aqueous Si(OH)₃-F + NH₃ reaction (Si-F cleavage), extra explicit waters: 3, etchant: 1 M, mechanism: associative by LC-ωPBE-D3(BJ)/SMD//B3LYP-D4 (remark: this method missed its lab check) → Gibbs free energy of activation ΔG‡ at 25 °C for the greatest climb from the reactants or any previously reached minimum 70.7 kJ/mol, log₁₀(k_TST/s⁻¹) per bond (25 °C, [etchant] = 1 M) 0.4
amorphous Al₂O₃ with 7.2 OH groups/nm², C atom (bonded to 2 H and 2 F) of intact adsorbed CH2F2, adsorbed at an areal density of 0.90/nm² by r2SCAN+rVV10 (remark: one small patch, and a learned potential made the glass; the surface is metastable, as it has a lower form) → bonded C–H distance 1.09 Å, smallest bond length d(C–F) 1.35 Å, length of the longest carbon–fluorine bond 1.41 Å, height h above the top non-H atom of the adsorbate-free slab 0.9 Å
V_O near the interface of amorphous HfO₂ deposited on monolayer WSe₂, 2.0 Å into the amorphous HfO2 from interface 1, total charge +2, reaction: H in the O vacancy + H on a nearby anion → the vacancy + H2 by r2SCAN+rVV10 + transition-state theory with a kT/h prefactor (remark: one path at one site in one model; the reactants have a lower arrangement; not checked against measurements) → base-10 logarithm of the zero-point-corrected forward rate in s⁻¹ at 125 °C 2.8, base-10 logarithm of the zero-point-corrected forward rate in s⁻¹ at 400 °C 7.2
gas-phase ion-pair formation e⁻ + MoCpH(CO) → MoCp(CO)⁺ + H⁻ + e⁻ by B2GP-PLYP-D3(BJ)//ωB97X-D3(BJ) (remark: not checked against measurements) → thermochemical threshold E_th(0 K) 8.67 eV
IrO2 (P42/mnm), Ru migration by the vacancy mechanism, on Ir's site, paired with a vacancy of Ir by r2SCAN meta-GGA (remark: this method missed its lab check; a lower path may be missing) → extrinsic diffusion activation energy (fixed vacancy concentration) 4.72 eV
amorphous MoO₃ with 4.1 OH/nm² (model of the native oxide on Mo), reaction O-H* + RuO4 → O* and (RuO4·H)*, 1.46 nm² periodic slab model by HSE06-D3(BJ)//r2SCAN+rVV10 (remark: not checked against measurements; one patch of a glass that a learned potential made) → energy of the adsorbed products relative to the separated reactants 0.55 eV
the reaction Al(CH3CH(CH2)CH3)(Cp)* → Al(CH3CH(CH2)CH3)* + (Cp)* on Al-terminated Al3Ta(110) by harmonic transition-state theory on RPBE//rev-vdW-DF2 → log10(k_1/s⁻¹), forward step, T = 200 °C 7.2, log10(k_1/s⁻¹), forward step, T = 300 °C 8.2, log10(k_1/s⁻¹), forward step, T = 400 °C 8.9, log10 of the reverse rate coefficient in s⁻¹ per surface site at 300 °C, for unit coverages of the reacting species 6.2
free pair of neutral nitrogen and calcium atoms, lowest state identified, atoms colliding head-on, vs. initial relative kinetic energy by scalar-relativistic PBE0 (remark: not checked against measurements; the basis may hold a barely bound electron too tightly) → distance of closest approach at 300 eV 0.544 Å
W(C₂H₄)Br(a) → W(C₂H₄)(a) + Br(a) on the W(110) facet by RPBE//rev-vdW-DF2 → activation energy from the adsorbed reactant 0.59 eV
gaseous Mo(MeCp)(CO)(NO), name: carbonyl(methylcyclopentadienyl)(nitrosyl)molybdenum by B2GP-PLYP-D3(BJ)//ωB97X-D3(BJ) (remark: not checked against measurements; the double hybrid and the other functionals disagree; spin-contaminated) → ionization energy without geometry relaxation 7.98 eV, adiabatic ionisation energy 7.87 eV
amorphous InGaZnO₄ cooled from the melt at 270 K/ps, O atom (neighbours Zn at 1.91 Å (which has 3 O), In at 2.00 Å (4 O), In at 2.13 Å (5 O); 2.77 Å from the defect) at an O vacancy holding one H (charge +1; as H on metal; the missing O was bonded to 1 In, 1 Ga and 2 Zn; nearest metals Ga at 1.9 Å, Zn at 2.4 Å, Zn at 2.5 Å, In at 2.8 Å and Ga at 3.3 Å) by LAK on r2SCAN geometries (remark: such values missed their lab check; a learned potential made the glass) → oxygen-17 quadrupolar coupling C_Q 4.97 MHz, asymmetry parameter of the nuclear quadrupole interaction 0.80
methylated amorphous SiO2 (a model of SiOCH), with 2.8 Si-CH3 and 1.4 OH per nm², carrying the product of O-H* + RuCpEt(CO)2 → O-RuEt(CO)2* + CpH, H2 adsorbed, 1.45 nm² periodic slab model by transition-state theory on ωB97M-V//r2SCAN+rVV10 (remark: not checked against measurements; one patch of a glass that a learned potential made; the adsorbed molecule has a nearly broken bond; the slab may have a lower form) → log10 k_des (k_des in s⁻¹) for desorption of the intact molecule at 150 °C 12.4, log10 k_des (k_des in s⁻¹) for desorption of the intact molecule at 250 °C 13.0